Computed values

* PbZnTe2, neutral Zn vacancy in a sheet, 36-atom cell, from the pure elements: optPBE-vdW (remark: doubtful: it includes the strain energy of another functional's geometry) formation energy 1.5 eV
* Sr2Cu4AlGe3 (P-4m2), neutral copper vacancy (site 2 of 3), 30-atom simulation cell, with respect to the elemental phases: r²SCAN formation energy 1.1 eV
* IrGe2 (Fm-3m), neutral iridium vacancy, in the germanium-rich limit, using a cell of 24 atoms: mBEEF (remark: doubtful: it includes the strain energy of another functional's geometry) formation energy 1.8 eV
* ZrFe6P4 (P-6m2), neutral phosphorus vacancy (6-fold site), 33-atom simulation cell, with respect to the elemental phases: GGA-PBEsol formation energy 4.4 eV
* In3N2P (R3), neutral nitrogen-on-phosphorus antisite (site 2 of 2), 24-atom simulation cell, with respect to the elemental phases: r²SCAN formation energy 0.0 eV
* beta-Hg, neutral vacancy, 32-atom simulation cell, with respect to the elemental phases: vdW-DF2 (remark: doubtful: it includes the strain energy of another functional's geometry) formation energy -0.9 eV
* K2BeGeTe4 (I-4), neutral germanium vacancy, 32-atom simulation cell, with respect to the elemental phases: r²SCAN formation energy 1.8 eV
* HfTi5N6 (P4/mmm), neutral nitrogen vacancy (site 3 of 4), 48-atom simulation cell, with respect to the elemental phases: GGA-PBEsol formation energy 2.9 eV